First-principles data

formula & symmetry & case & functional & remark & a$_{iso}$(¹¹B) [MHz] & b(¹¹B) (A∥ = a + 2b) [MHz] \\
\hline
boron nitride & F-43m & complex of carbon at the nitrogen position and carbon at the nitrogen position, charge -1, spin 1/2, about C2v symmetry, nucleus: B with 2 N at 1.55 Å and 2 C at 1.62 Å, 1.62 Å from the atom with the most spin & HSE06 & in a test radical the isotropic part was over 25% off the all-electron value & -22.8 & 16.0 \\